DFT results

crystal  system  method  remark  result
α-cristobalite SiO2(101) with 4.9 single silanols per nm²  reaction O-AlMeCl* + OH → O-AlCl(OH)* + Me (ligand's substitution by a radical; following O-H* + AlMe2Cl → O-AlMeCl* + CH4; the grafted Al is bonded to one O and one OH of the surface), 1.63 nm² cell  RPBE//r²SCAN+rVV10  not checked against measurements; the surface has already gained unpaired spins  E_ads of the unreacted molecule (negative = bound) -1.50 eV
Si(100)-(2×1):F with one F on each dimer atom  etch step (*Si)SiF3 + Br(g) → *Si• + SiBrF3(g) (Br• breaking the last Si-Si back bond; once the site has reacted with 2 F2), 1.18 nm² cell  rev-vdW-DF2//r²SCAN+rVV10  not checked against measurements; without the halogen atom's spin-orbit coupling  adsorption energy E_ads prior to reaction, with negative values for exothermic adsorption -0.18 eV; reaction energy from the separated reactants to the separated products -1.75 eV
(110)-oriented GaP with a clean surface  etch step SOCl2(g) → Cl (on 1 Ga) + SOCl (on 1 P) (SOCl2 breaking its S-Cl bond), 1.25 nm² cell  rev-vdW-DF2//r²SCAN+rVV10  not checked against measurements  adsorption energy E_ads prior to reaction, with negative values for exothermic adsorption -0.71 eV; reaction energy from the separated reactants to the product -1.64 eV
mono-H diamond(100)-(2×1), one H per dimer atom  etch step H2O2(g) → H2O (near the surface, with no covalent bond to it) + O (on a further C and a further H), with the surface's C-H parted (the first reaction of H2O2 near the C-C dimer bond of (*C)2(*CH)CH), 1.01 nm² cell  rev-vdW-DF2//r²SCAN+rVV10  not checked against measurements  adsorption energy E_ads prior to reaction, with negative values for exothermic adsorption -0.15 eV; reaction energy from the separated reactants to the product -2.97 eV
GaAs(110) surface with every top-layer Ga capped by one OH and every top-layer As capped by one H  reaction O-H* + WF6 → O-WF5* + HF (first ligand exchange), 1.35 nm² cell  rev-vdW-DF2//r²SCAN+rVV10  not checked against measurements  E_ads of the unreacted molecule (negative = bound) -0.86 eV; reaction energy from separated reactants to separated products -0.69 eV; reaction energy to the adsorbed product state, referenced to the separated reactants, before desorption -1.38 eV; desorption energy of the gaseous product 0.69 eV
otherwise clean InSb(110)  reaction H2(g) + Cl* → H* + HCl(g) (exchange with a surface group; the molecule's H atom bonds to the surface group's Cl atom, and the rest of the molecule stays on the surface) at a surface In atom, a neighbouring Sb bears H, 1.80 nm² cell  HSE06-D3(BJ)//r²SCAN+rVV10  not checked against measurements  E_ads of the unreacted molecule (negative = bound) -0.12 eV; reaction energy from separated reactants to separated products 1.28 eV; reaction energy to the adsorbed product state, referenced to the separated reactants, before desorption 0.74 eV; desorption energy of the gaseous product 0.54 eV
H-covered InN(000-1)  reaction In(CH3)3(g) + H* → In(CH3)2* + CH4(g) (exchange with a surface group; the molecule's C atom bonds to the surface group's H atom, and the rest of the molecule stays on the surface) at a surface N atom, H on three top atoms in four, 1.30 nm² cell  ωB97M-V//r²SCAN+rVV10  not checked against measurements  E_ads of the unreacted molecule (negative = bound) -1.94 eV; reaction energy from separated reactants to separated products -1.12 eV; reaction energy to the adsorbed product state, referenced to the separated reactants, before desorption -0.88 eV
clean GaN(10-10)  reaction N2H4(g) → NH2* + NH2* (dissociative adsorption; NH2 goes to the Ga atom and NH2 to the N atom) at two bonded surface atoms (bare Ga and bare N), 1.32 nm² cell  RPBE//r²SCAN+rVV10  not checked against measurements  E_ads of the unreacted molecule (negative = bound) -1.23 eV; reaction energy relative to the separated reactants -1.18 eV
bare InP(110)  reaction Si2H6(g) → SiH3* + SiH3* (dissociative adsorption; SiH3 goes to the In atom and SiH3 to the P atom) at two bonded surface atoms (bare In and bare P), 1.47 nm² cell  HSE06-D3(BJ)//r²SCAN+rVV10  not checked against measurements  binding energy of the reactant to the surface (negative if bound) -0.81 eV; reaction energy relative to the separated reactants -1.46 eV
AlN(0001) with H covering the rest of the surface  reaction N2H4(g) + C2H5* → N2H3* + C2H6(g) (exchange with a surface group; the molecule's H atom bonds to the surface group's C atom, and the rest of the molecule stays on the surface) at a surface Al atom, H on three top atoms in four, a neighbouring Al bears H, 1.00 nm² cell  r²SCAN+rVV10  not checked against measurements; the surface rearranged as it relaxed  binding energy of the reactant to the surface (negative if bound) -2.60 eV; reaction energy from separated reactants to separated products -2.51 eV; ΔE_rxn from separated reactants to products still adsorbed on the surface -3.17 eV; desorption energy of the gas-phase product 0.67 eV
β-Si₃N₄(0001) surface with 6.0 NH₂/nm² and 6.0 NH/nm²  reaction N-H* + Ti(OMe)4 → N-Ti(OMe)3* + MeOH (first ligand exchange), 1.50 nm² cell  HSE06-D3(BJ)//r²SCAN+rVV10 with a ωB97M-V cluster correction  not checked against measurements  binding energy of the reactant to the surface (negative if bound) -0.97 eV; reaction energy from separated reactants to separated products -0.09 eV; ΔE_rxn from separated reactants to products still adsorbed on the surface -0.61 eV; desorption energy of the gas-phase product 0.52 eV
hydroxylated m-HfO₂(001), OH_br density = 7.6 nm⁻² (br = bridging)  reaction O-H* + Ta(NtBu)(NEt2)3 → O-Ta(NtBu)(NEt2)2* + HNEt2 (first ligand exchange), 1.06 nm² cell  rev-vdW-DF2//r²SCAN+rVV10  not checked against measurements  E_ads of the unreacted molecule (negative = bound) -1.40 eV; reaction energy from separated reactants to separated products -0.63 eV; reaction energy ΔE, separated reactants → separated products, at the most favorable site found -2.11 eV; reaction energy to the adsorbed product state, referenced to the separated reactants, before desorption -1.50 eV; desorption energy of the gaseous product 0.87 eV
bare β-Ga2O3(010)  etch step *Ga + *OH + HBr(g) → *Ga-Br + H2O(g) (HBr turning OH into H2O; once the site has reacted with 1 HBr), 1.37 nm² cell  HSE06-D3(BJ)//r²SCAN+rVV10  not checked against measurements; the surface is metastable, as it has a lower form  adsorption energy ΔE_ads of the unreacted species (more negative = more strongly bound) -0.71 eV; reaction energy from separated reactants to separated products -0.25 eV; E(adsorbed products) − E(separated reactants) -1.50 eV
otherwise H-covered Ge(110)  reaction C2H2(g) → C2H2* (addition to dangling bonds; one C atom bonds to each site) at two top atoms that face each other across a trough (bare Ge and bare Ge), 1.36 nm² cell  RPBE//r²SCAN+rVV10  not checked against measurements  E_ads of the unreacted molecule (negative = bound) 0.05 eV; reaction energy relative to the separated reactants -2.07 eV
Nb(110) at zero adsorbate coverage  etch step CHF3(g) → CHF (on 4 Nb) + 2 F (each on 3 Nb) (CHF3 breaking its C-F bond), 1.23 nm² cell  RPBE//r²SCAN+rVV10  not checked against measurements  adsorption energy E_ads prior to reaction, with negative values for exothermic adsorption 0.19 eV; reaction energy from the separated reactants to the product -3.79 eV
bare (111) surface of cubic bixbyite Y₂O₃  etch step *YCl + HCl(g) → *YCl-Cl + H (on 1 O) (HCl splitting its H-Cl bond; once the site has reacted with 1 HCl), 1.94 nm² cell  RPBE//r²SCAN+rVV10  not checked against measurements  adsorption energy ΔE_ads of the unreacted species (more negative = more strongly bound) 0.00 eV; reaction energy from separated reactants to product -0.99 eV
clean ZnS(110) in the B3 (zinc-blende) structure  etch step CH3F(g) → CH3 (on 1 S) + F (on 1 Zn) (CH3F breaking its C-F bond), 1.22 nm² cell  RPBE//r²SCAN+rVV10  not checked against measurements  adsorption energy E_ads prior to reaction, with negative values for exothermic adsorption 0.04 eV; reaction energy from the separated reactants to the product 0.15 eV
ZnO(10-10) (wurtzite, P6_3mc, clean surface)  etch step NF3(g) → F (on 1 Zn) + F (on 2 Zn) + NF (on 1 O), with the surface's Zn-O formed, and Zn-O parted (NF3 breaking its N-F bond), 1.34 nm² cell  rev-vdW-DF2//r²SCAN+rVV10  not checked against measurements  adsorption energy ΔE_ads of the unreacted species (more negative = more strongly bound) -0.27 eV; reaction energy from separated reactants to product -2.75 eV
Cu(110) surface, no adsorbates or surface termination groups  reaction NH3 → NH2* + H* (dissociative adsorption), 1.08 nm² cell  rev-vdW-DF2//r²SCAN+rVV10  not checked against measurements  E_ads of the unreacted molecule (negative = bound) -0.86 eV; reaction energy relative to the separated reactants -0.44 eV; product energy referenced to the separated reactants, at the energetically preferred site found -0.66 eV
InF₃(01-12) surface  ligand transfer F* + GaCl3 → Cl* + GaFCl2, which hands Cl to a top In atom (originally bonded to 6 F), 1.17 nm² cell  rev-vdW-DF2//r²SCAN+rVV10  not checked against measurements  adsorption energy E_ads prior to reaction, with negative values for exothermic adsorption -1.47 eV; reaction energy from the separated reactants to the separated products -0.01 eV; reaction energy to the adsorbed products, referenced to the separated reactants, excluding desorption -0.81 eV; product desorption energy 0.81 eV
InAs (111)B (clean, 2x2 reconstruction)  reaction Zn(CH3)2(g) → ZnCH3* + CH3* (dissociative adsorption) at two atoms of one trimer (bare As and bare As), 1.92 nm² cell  RPBE//r²SCAN+rVV10  not checked against measurements  E_ads of the unreacted molecule (negative = bound) 0.41 eV
LiF(100) surface  ligand transfer F* + SiCl(CH3)3 → Cl* + SiF(CH3)3, which hands Cl to a top Li atom (originally bonded to 5 F), 1.18 nm² cell  RPBE//r²SCAN+rVV10  not checked against measurements  adsorption energy E_ads prior to reaction, with negative values for exothermic adsorption 0.25 eV; reaction energy to the adsorbed products, referenced to the separated reactants, excluding desorption 1.12 eV; reaction energy with the surface in its lowest-energy configuration found, separated reactants to separated products 0.11 eV
pristine anatase TiO₂(001)  etch step *TiCl + HCl(g) → *TiCl-Cl + H (on 1 O) (HCl splitting its H-Cl bond; once the site has reacted with 1 HCl), 1.28 nm² cell  HSE06-D3(BJ)//r²SCAN+rVV10  not checked against measurements; the surface is metastable, as it has a lower form  adsorption energy E_ads prior to reaction, with negative values for exothermic adsorption -0.42 eV
clean GaN(10-10), with one Sc atom in the nearest like top site that isn't bonded to the site  reaction Ga(CH3)3(g) → Ga(CH3)2* + CH3* (dissociative adsorption; Ga(CH3)2 goes to the N atom and CH3 to the Ga atom) at two bonded surface atoms (bare Ga and bare N), 1.32 nm² cell  ωB97M-V//r²SCAN+rVV10  not checked against measurements  E_ads of the unreacted molecule (negative = bound) -2.12 eV; reaction energy relative to the separated reactants -2.66 eV
Al(111) surface, no adsorbates or surface termination groups  reaction InMe3 → InMe2* + Me* (dissociative adsorption), 1.10 nm² cell  r²SCAN+rVV10  not checked against measurements  E_ads of the unreacted molecule (negative = bound) -0.76 eV; reaction energy relative to the separated reactants -1.14 eV
fluorinated (111)-oriented slab of bixbyite In₂O₃ with 3.4 × 10¹⁴ fluorine atoms per cm²  ligand transfer F* + AlH(CH3)2 → H* + AlF(CH3)2, which hands H to a top In atom (originally bonded to 3 O and 3 F), 1.78 nm² cell  ωB97M-V//r²SCAN+rVV10  not checked against measurements; the reagent may bind far more strongly at the surface's O  adsorption energy E_ads prior to reaction, with negative values for exothermic adsorption -2.42 eV
2×1-reconstructed Si₀.₅Ge₀.₅(100) surface, one Cl per dimer atom  etch step H(g) → H (on its neighbour Si), with the surface's Si-Si parted (the first reaction of H• near the Si-Si back bond of (*GeCl)(*Si)2SiCl), near the site: one Si atom starts bonded to Si at 2.36, Si at 2.36, Si at 2.39, Ge at 2.41 Å, 1.22 nm² cell  r²SCAN+rVV10  not checked against measurements; one random arrangement of the alloy  adsorption energy E_ads prior to reaction, with negative values for exothermic adsorption -0.07 eV; reaction energy from the separated reactants to the product -1.03 eV
hydroxylated Al₂O₃(0001) of the α phase, with 15.3 bridging OH groups per nm²  reaction O-H* + SiMe(NMe2)3 → O-SiMe(NMe2)2* + HNMe2 (first ligand exchange), 1.37 nm² cell  HSE06-D3(BJ)//r²SCAN+rVV10  not checked against measurements  binding energy of the reactant to the surface (negative if bound) -0.90 eV; reaction energy from separated reactants to separated products -0.82 eV; ΔE_rxn (separated reactants → separated products, best site found) -0.99 eV; ΔE_rxn from separated reactants to products still adsorbed on the surface -1.37 eV; desorption energy of the gas-phase product 0.55 eV